DFT results

PdPtSe2 (space group P4_2/m, tetragonal), neutral Vac_Se defect, in the selenium-rich limit by r2SCAN → defect formation energy 3.50 eV
Cu2LaLiSe3 (010) surface (space group Pnma, orthorhombic) by r2SCAN+rVV10 → surface energy γ 0.56 J m⁻²